[r2SCAN+rVV10] one Hf atom on free-standing monolayer 1H-MoS2 with one Mo vacancy, where it lands (remark: this method missed its lab check): out-of-plane distance from the center plane of the sheet = 0.00 angstrom
[r2SCAN molecular dynamics] SiC in P63mc, recoiling C atom, 4H polytype, on one of the polytype's inequivalent sites, bonded to 4 Si, 192-atom cell at 0 K, kicked about 3° off the line of one of its bonds, towards that neighbour, 3° from pointing at a bonded neighbour, 68° from the c axis, on a line that passes 0.1 Å from the Si atom 1.9 Å ahead, one trajectory after a recoil of 42.8 eV: primary knock-on atom (PKA) kinetic energy E_k at a simulation time of 2.15 fs = 35.06 eV, primary knock-on atom (PKA) kinetic energy E_k at a simulation time of 3.47 fs = 16.20 eV, primary knock-on atom (PKA) kinetic energy E_k at a simulation time of 5.03 fs = 0.38 eV, primary knock-on atom (PKA) kinetic energy E_k at a simulation time of 7.04 fs = 7.65 eV, primary knock-on atom (PKA) kinetic energy E_k at a simulation time of 11.04 fs = 12.09 eV, primary knock-on atom (PKA) kinetic energy E_k at a simulation time of 15.87 fs = 11.08 eV
[r2SCAN] amorphous In-Ga-Zn oxide (In:Ga:Zn = 1:4:1), O atom (bonded to 3 In; 2.80 Å from the defect) at interstitial H (charge +1; as a hydroxyl; nearest metals Ga at 2.4 Å, Ga at 2.5 Å, Ga at 2.6 Å, Ga at 2.6 Å and In at 2.7 Å) (remark: not checked against measurements; a learned potential made the glass; without the cell's charged background, about 0.2 eV higher per unit of positive charge; with the core hole its sign may differ): O 1s binding energy shift in the initial-state approximation, relative to the O mean in the pristine film = -0.26 eV, O 1s binding energy shift in the initial-state approximation, relative to the same atom without the defect = 0.07 eV
[r2SCAN+rVV10] HfCl₄ on unpassivated, bare Ti(0001), molecularly adsorbed at 0.84 per nm² (remark: may include a change of the slab's magnetic state; the slab's magnetism is unchecked; the slab's magnetism is probably much exaggerated; at best metastable, as a reacted form is lower in r2SCAN+rVV10; some Bader basins are ill defined): Bader charge on the adsorbate (net, positive for electron loss) = -2.13 e